Calculated properties

We ran r2SCAN+rVV10 on tetragonal K₃NaSn₃Se₈ (P4/nbm, no. 125) and found that its shear modulus is 11 GPa and its Young's modulus is 27 GPa.
We ran DFT-r2SCAN on Y8P3S4 (R-3m) and found that its shear modulus is 57 GPa and its Young's modulus is 139 GPa.